Computed values

r²SCAN gives a (1 0 0) slab of CaB3O5(OH) (Pna21, #33) (O-terminated, with H beneath, from the bulk band edges) an electron affinity χ of 1.08 eV. r2SCAN+rVV10 predicts that a (0 1 0) slab of orthorhombic antiperovskite Ba3SiO (terminated by half a layer of Ba, with BaSi beneath, from the bulk band edges) has an electron affinity χ of 1.80 eV. HSE06 gives a (1 1 0) slab of SnP2N4 (Cmm2, #35) (terminated by half a layer of Sn2N4, with 2 N beneath, from the bulk band edges) an electron affinity χ of 2.99 eV. r²SCAN predicts that a (2 -2 1) slab of Ca4HfN4 (P-1, #2) (Ca4HfN4-terminated, with Ca4HfN4 beneath, from the bulk band edges) has an electron affinity χ of 1.15 eV.